| crystal | space group | case | method | remark | result | observed |
|---|---|---|---|---|---|---|
| In2MgSr8 | Immm, #71 | Al substitutional on In (AlIn), on 1 of 6 sublattice sites | DFT-r2SCAN | - | density of states within about 0.4 eV of the Fermi level 0.799 states/eV per atom | - |
| Ga2Mn5Zn | I4/mmm, #139 | (100) surface plane, t_film = 9.4 Å | DFT-HSE06 | - | magnetic moment 2.3 μB/atom | - |
| Ag2MgS4Ti | I-4, #82 | (100) surface plane, t_film = 14.1 Å | DFT-PBEsol | - | ionization potential 6.1 eV | - |
| CGe7 | Imm2, #44 | - | DFT-r2SCAN | - | lattice constant a 3.822 Å; lattice constant b 25.06 Å; lattice constant c 6.615 Å | - |
| chalcopyrite As2CdSi | - | - | DFT-r2SCAN | - | electron effective mass 0.08 m_e | - |
| BaGa2Pt | R-3m, #166 | - | r²SCAN+SOC | - | volume 24 Å³/atom | - |
| Mn2AuC | R-3m | - | DFT-HSE06 | - | magnetic moment 1.5 μB/atom | - |
| Cu3Si2Sr | P63/mmc, #194 | - | DFT-PBEsol | - | lowest optical phonon at the zone centre (negative if imaginary) 60.18 cm⁻¹ | - |
| As2SeTe2 | R-3m, #166 | 2D sheet, 3L | HSE03 | - | ionization potential 4.9 eV | - |
| NiPtBi2 | P-3m1 | - | DFT-HSE06 | - | calculated band gap 0.0 eV | - |
| W3VSe8 | P-6m2 | I substituting for Se (site 3 of 4), 1 in 24 | rev-vdW-DF2 | - | density of states within about 0.4 eV of the Fermi level 0.245 states/eV per atom; spin polarisation near the Fermi level -13.60 %; net spin moment of the cell 1.919 μB; largest spin moment on one atom 0.623 μB | - |
| AuY | Cmcm, #63 | - | DFT-HSE06 | - | calculated band gap 0.0 eV | - |
| HfSe4Sn | P-3m1, #164 | vanadium substitutional on Sn, on 1 of 6 sublattice sites | HSEsol | doubtful | calculated gap between filled and empty levels 0.129 eV; net spin moment of the cell 1 μB | - |
| Ba5Au2Ga | I4/mcm | neutral Au-on-Ga antisite, 32-atom cell | DFT-HSE06 | - | density of states within about 0.4 eV of the Fermi level 0.804 states/eV per atom | - |
| Cs3K4S4Tl | Pm, #6 | - | TASK | - | onset of strong absorption (10 per μm) 3.704 eV; reflectance at 589 nm 9.471 %; refractive index at 589 nm 1.889; extinction coefficient at 589 nm 0.000; refractive index at 193 nm 1.857; extinction coefficient at 193 nm 0.619 | - |
| A-type O3Y2 | P-3m1, #164 | As substitutional on O (AsO) (4-fold site), 5.56% As substitution | DFT-HSE06 | - | calculated widest gap near the Fermi level 2.375 eV; calculated gap between filled and empty levels 1.262 eV; net spin moment of the cell 1 μB; largest spin moment on one atom 0.445 μB | undoped O3Y2 (Ia-3): band gap 5.6 eV (approximate value) |
| CaCoGe2Ni | I-4m2, #119 | neutral vacant Ge site (VGe), supercell size: 25 atoms | DFT-PBEsol | - | density of states within about 0.4 eV of the Fermi level 0.736 states/eV per atom; spin polarisation near the Fermi level -0.17 %; net spin moment of the cell 1.91 μB; largest spin moment on one atom 0.333 μB | - |
| CuSiAsS | R3m | (11-20) surface, 9.4 Å film | DFT-r2SCAN | - | ionization potential 5.3 eV | - |
| Ni2VZn | P4/mmm, #123 | (110) surface plane, t_film = 5.4 Å | DFT-PBEsol | - | work function 4.6 eV | - |
| CuZrF6 | C2/m | (001) surface, 4.1 Å film | DFT-r2SCAN | - | mean distance to the nearest neighbour 1.898 Å; distance between the film's outermost nuclei 3.798 Å; shortest distance between two atoms 1.876 Å | - |
| Hf2SSe5Sn | P3m1, #156 | Al substitutional on Sn (AlSn), on 1 of 4 sublattice sites | r²SCAN+D3(BJ) | - | substitution energy -0.5 eV | - |
| AgGa2PtSr | P4/nmm, #129 | (100) surface plane, t_film = 6.6 Å | HSE12s | doubtful | density of states within about 0.2 eV of the Fermi level 0.402 states/eV per atom | - |
| AgBr2ClCs | I4/mmm, #139 | neutral Br-on-Cl antisite (BrCl), 30-atom supercell, elemental reference states | SevenNet-l3i5 (machine-learned potential) | - | formation energy 0.2 eV | - |
| GeIn4S3 | Pmmn, #59 | Sn substitutional on Ge (SnGe), on 1 of 4 sublattice sites | DFT-r2SCAN | - | density of states within about 0.4 eV of the Fermi level 0.224 states/eV per atom | - |
| NaO2Y | C2/c, #15 | neutral vacant Na site (VNa) (site 2 of 2), supercell size: 32 atoms | SOGGA | - | net spin moment of the cell 0.997 μB; largest spin moment on one atom 0.155 μB | - |
| Cu2S2SiTe2Zn | C2, #5 | Se substitutional on Te (SeTe), on 1 of 8 sublattice sites | evGW@r²SCAN | - | calculated widest gap near the Fermi level 1.521 eV; calculated gap between filled and empty levels 1.521 eV | - |
| Al5InN4P2 | Cm, #8 | neutral O in an interstitial position (O_i), supercell size: 36 atoms | DFT-HSE06 | - | density of states within about 0.4 eV of the Fermi level 0.066 states/eV per atom | - |
| Ge11Sn | Pm, #6 | neutral O in an interstitial position (O_i), supercell size: 24 atoms | optB88-vdW | - | density of states within about 0.4 eV of the Fermi level 0.063 states/eV per atom | - |
| S9SeSn4Ti | P1, #1 | neutral vacant S site (VS) (site 6 of 9), 30-atom supercell, elemental reference states | rVV10 | - | formation energy 1.5 eV | - |
| As4Ga3In3N2 | Cm, #8 | C substitutional on N (CN), on 1 of 6 sublattice sites | DFT-r2SCAN | - | lattice constant a 6.762 Å; lattice constant b 11.63 Å; lattice constant c 6.767 Å; mean distance from the doped site to its nearest neighbour 1.970 Å; change in volume per atom 0.278 % | - |
| InGaAl3Sb5 | P1 | Tl substituting for Al (site 3 of 3), 1 in 9 | MACE-MPA-0 (machine-learned potential) | - | substitution energy 0.7 eV | - |
| NaO | P63/mmc, #194 | neutral vacant Na site (VNa) (site 2 of 2), supercell size: 32 atoms | DFT-PBEsol | - | net spin moment of the cell 0.999 μB; largest spin moment on one atom 0.125 μB | - |